DFT results

Calculations on the CoNiCu(110) surface (Imm2) (10.1 Å slab) with PBEsol yield a workfunction of 5.11 eV.

With PBEsol, we obtain for the (10-10) surface of K2HgAs (P63/mmc) (9.0 Å film) a nearest-neighbor distance averaged over all atoms of 3.090 Å, a height difference between the highest and lowest nuclei in the film of 7.696 Å and a closest atom–atom distance of 2.782 Å.

Calculations on neutral H at an interstitial site in GeSi₅ (P2/m) (silicon-rich, 24 atoms/cell) with PBEsol (remark: doubtful: it includes the strain energy of another functional's geometry) yield a defect formation enthalpy ΔHf of 1.21 eV.

With HSE06@PBE, we obtain for a freestanding sheet of ordered Mg₀.₅Zn₀.₅I₂ (P2/m) (1L) an ionisation energy of 6.83 eV.

Calculations on a P substitutional on Se (site 1 of 3) in ordered CdSe₀.₇₅Te₀.₂₅ (P3m1) (+2.4% (0001) epitaxial strain, dopant fraction 1/12) with PBE yield a substitution energy of 2.07 eV.

With PBEsol, we obtain for the MgCuAl₂(001) surface (Cmcm) (3.5 Å slab) a workfunction of 4.16 eV.

Calculations on a neutral Si vacancy (site 1 of 2) in TaSiC2 (P3m1) (32-atom cell, from the pure elements) with PET-MAD-S 1.6 (machine-learned potential) yield a defect formation enthalpy ΔHf of 5.84 eV.

With PBE, we obtain for ScInAl₂O₆ (Imm2) (remark: doubtful) a hole effective mass mh* harmonically averaged over directions of 1.418 m0.

Calculations on the L12 Fe₃Ge(111) surface (6.2 Å slab) with revPBE (remark: doubtful: it includes the strain energy of another functional's geometry) yield a surface energy of 1.32 J/m^2.

Calculations on a neutral Te vacancy (next to 3 Nb) in NbMoTe4 (P-6m2) (24-atom cell) with optB88-vdW yield a DOS near EF (about ±0.4 eV) of 0.312 states/eV per atom.

With PET-MAD-S 1.6 (machine-learned potential), we obtain for the (11-20) surface of In3Al2As2Sb3 (R3m) (4.4 Å film) a surface energy of 0.44 J/m^2.

Calculations on the B1 GeC(001) surface (4.3 Å slab) with PBEsol (remark: doubtful) yield a DOS near EF (about ±0.2 eV) of 0.548 states/eV per atom.